Computed values

| Compound | Symmetry | System | Method | Remark | Surface energy [J/m2] |
|---|---|---|---|---|---|
| In1 Np2 Rh2 | #127 | (100) slab, 11.2 Å thick film | PET-OMat-S (machine-learned potential) | - | 1.28 |
| Cl3 Rb1 Sr1 | #62 | (001) slab, 7.6 Å thick film | r²SCAN | - | 0.28 |
| C4 Sc2 Ta3 | #12 | (001) slab, 13.7 Å thick film | r²SCAN | - | 1.76 |
| Ir1 Ni1 O4 | #13 | (001) slab, 10.0 Å thick film | LDA | doubtful: it includes the strain energy of another functional's geometry | 1.86 |
| H1 Li1 Pd1 | #123 | (110) slab, 9.7 Å thick film | r²SCAN | - | 0.95 |
| Al1 O8 Sc1 Ta2 | #65 | (010) slab, 10.1 Å thick film | HSEsol | doubtful: it includes the strain energy of another functional's geometry | 0.60 |
| Ag1 Tb1 Te2 | #113 | (100) slab, 3.5 Å thick film | PBEsol+SOC | not the ground state | 0.57 |
| AgIn4 | I4/mmm | (110) surface, 7.0 Å film | LDA | doubtful: it includes the strain energy of another functional's geometry | 0.59 |
| WO2 (tungsten(IV) oxide) | #225 | (111) slab, 14.1 Å thick film | PET-OMAD-S (machine-learned potential) | - | 1.39 |
| Co4 Ni1 Pd1 | #38 | (010) slab, 3.8 Å thick film | PET-OMat-S (machine-learned potential) | - | 2.20 |
| Ba1 Ca1 Li2 P2 | #164 | (11-20) slab, 4.4 Å thick film | SCAN+rVV10 | doubtful: it includes the strain energy of another functional's geometry | 0.81 |
| Ir1 Ni3 | #123 | (110) slab, 11.0 Å thick film | LDA | doubtful: it includes the strain energy of another functional's geometry | 2.87 |